## bixbyite indium(III) oxide [Ia$\bar{3}$], N–F complex ($\mathrm{N_{O}}$–$\mathrm{F_{i}}$), charge -1, spin 1/2, about C1 symmetry, nucleus: In with 5 O at 2.14 to 2.29 Å and 1 N at 2.18 Å, 2.18 Å from the atom with the most spin
DD-PBE0 on HSE06 geometries results
remark: a lower, rearranged state exists; the sign means little, as η is near 1
quadrupole coupling eQVzz/h of ¹¹⁵In: 87.6 MHz

## the reaction Zr(MeCp)* → Zr(cyclo[C(CH2)CHCHCHCH])* + H* on Si-terminated ZrSi2(021) (axes c < a < b)
harmonic transition-state theory on RPBE//rev-vdW-DF2 results
remark: the barrier may be too low, as DFT didn't follow the whole path
log10 of the forward rate constant in s⁻¹ (200 °C): -0.7
log10 of the forward rate constant in s⁻¹ (300 °C): 1.6
log10 of the forward rate constant in s⁻¹ (400 °C): 3.2
log10 of the backward rate constant in s⁻¹ (300 °C, per site at unit coverages): 2.1

## zinc blende GaN doped with 25% Sc on the cation sites, fully relaxed, single Ga$_{36}$Sc$_{12}$N$_{48}$ SQS
PBEsol results
remark: not checked against measurements
energy relative to the wurtzite phase: 33.2 meV per formula unit

## interstitial H in amorphous In-Ga-Zn oxide (In:Ga:Zn = 3:1:2), mean over sites
HSE06 (relaxed in HSE06) results
remark: a learned potential made the glass; not checked against measurements; only 8 of 28 sites gave a value; in r2SCAN it would probably ionise first at some sites; a larger cell would probably lower r2SCAN's barrier at most sites
lowest single-hop barrier (charge -1, from H on metal to a hydroxyl): 1.26 eV

## the gas-phase reaction AsMe3 → AsMe2 + Me
a collision-limit estimate on ωB97M-V//PBE0-D3(BJ) results
remark: not checked against measurements
log10 of an upper bound on the high-pressure rate constant in s⁻¹ (200 °C): -11.1
log10 of an upper bound on the high-pressure rate constant in s⁻¹ (300 °C): -5.9
log10 of an upper bound on the high-pressure rate constant in s⁻¹ (400 °C): -2.3

## dried amorphous SiO2, with strained, exposed Si and 1.4 free OH per nm², F atom (in FXe; bonded to Xe; accepting an H bond from O) of reacted XeF2 (split into FXe (on O) and F (on Si)), coverage 0.69 per nm²
HSE06 ΔSCF on r2SCAN+rVV10 geometries results
remark: not checked against measurements; one small patch, and a learned potential made the glass; the surface is metastable, as it has a lower form; other products may be lower
core-level F 1s binding-energy shift (relative to F bonded to Xe in gaseous XeF2): -1.11 eV

## Si3Ge (P-4m2) with In on 2.08% of the Si sites (7.5×10²⁰ cm⁻³), ordered alloy, periodic array of neutral dopants, site beside 2 Si and 2 Ge, at the undoped r2SCAN lattice, site symmetry mm2, no spin-orbit coupling
r2SCAN results
remark: not checked against measurements; another form is close in energy, and other methods may prefer it
shift on doping of the lowest level into which the valence band edge splits: 0.129 eV
spectral weight of the lowest level into which the valence band edge splits: 46 %
shift on doping of the second-lowest level into which the valence band edge splits: 0.174 eV
spectral weight of the second-lowest level into which the valence band edge splits: 44 %

## β-silicon nitride [P6$_{3}$/m], Si-site Ir (IrSi), M$_{tot}$ = 1 μ_B at q = -2, M$_{tot}$ = 0 μ_B at q = -3, metastable state at q = -2
DD-r2SCAN results
remark: the spin is unsure; a lower electronic state was found; one vibration describes it poorly; such values missed their lab check
Huang Rhys factor (charge -2, from the geometry of charge -3): 50
effective phonon energy (charge -2, along the -2/-3 configuration coordinate): 28 meV
Huang Rhys factor (charge -3, from the geometry of charge -2): 18
effective phonon energy (charge -3, along the -2/-3 configuration coordinate): 48 meV
emission width at 0 K (electron capture at charge -2): 0.41 eV
emission width at 0 K (hole capture at charge -3): 0.50 eV

## gas-phase dissociation CF3CF=CHF → CHF=CF + CF3, parent molecule: (Z)-1,2,3,3,3-pentafluoropropene
ωB97M-V//ωB97X-D3(BJ) results
remark: not checked against measurements
bond dissociation energy at 0 K: 4.78 eV

## gas-phase reaction MoO2F2 → MoO2F + F
a collision-limit estimate on r2SCAN-D4//PBE0-D3(BJ) with Lindemann falloff results
remark: not checked against measurements
log10 of an upper bound on the rate constant in s⁻¹ (300 °C, in 100 Pa of N2): -34.3

## monoclinic β-Ga$_{2}$O$_{3}$ (C2/m) with 2.5% of the Ga atoms replaced by W (9.5×10²⁰ cm⁻³), periodic supercell, dopant charge state q = 0, site next to 6 O, undoped r2SCAN cell parameters, SOC not included
r2SCAN results
remark: not checked against measurements; dopant states pin the Fermi level, so the carrier count is an estimate
Fermi level above the conduction band edge (undoped host with as many electrons in rigid bands): 0.419 eV
density of states at the Fermi level (undoped host with as many electrons in rigid bands): 7.6e+20 per eV per cm³

## bare Ru(0001), reaction Hf(NMe2)4 → C8H23HfN4* + H* (by C-H scission; Hf(NMe2)4 = tetrakis(dimethylamido)hafnium) at a full inhibitor layer of ethanethiol (bound by EtSH → C2H5S* + ½ H2; 6.3 per nm²), 1.57 nm² cell, gas at 10 Pa
transition-state theory on rev-vdW-DF2//r2SCAN+rVV10 results
remark: not checked against measurements; a product has no bond to the surface, and might desorb; with estimated vibrations
log10 of the reverse rate constant in s⁻¹ (250 °C): -1.7

## interstitial Cu at the Σ7 (321)[-111] symmetric tilt grain boundary in diamond-cubic Si, charge number 0, interfacial solute concentration of one atom per 1.66 nm^2
DD-PBE0 results
remark: not checked against measurements; its electronic state is unsure
segregation energy from an interstitial site in bulk Si (negative if bound) (most stable site): -0.72 eV

## bare Mo(110), MoCl5 adsorbed on a full inhibitor layer of butanoic acid (bound by nPrCOOH → C4H7O* + O* + ½ H2; 3.9 per nm²), 1.54 nm² cell
transition-state theory on r2SCAN+rVV10 results
remark: not checked against measurements; the adsorbed precursor is ionized, so this holds only at about one per cell; with estimated vibrations
Arrhenius activation energy of molecular desorption (400 °C): 1.16 eV
log10 of the prefactor of molecular desorption in s⁻¹ (400 °C): 16.8
log10 of the rate constant of molecular desorption in s⁻¹ (250 °C): 5.6
log10 of the rate constant of molecular desorption in s⁻¹ (400 °C): 8.2
log10 of the rate constant of molecular desorption in s⁻¹ (550 °C): 9.7

## reaction TiF* → Ti* + F* on Si/Ti-terminated C54-TiSi2(131) (axes a < b < c)
r2SCAN+rVV10//rev-vdW-DF2 results
remark: this method puts whole depositions too far uphill
reaction energy (each species adsorbed separately): 0.65 eV

## CrB-type VB [Cmcm]
rev-vdW-DF2 results
remark: not checked against measurements
harmonic enthalpy of formation at 298 K: -0.857 eV/atom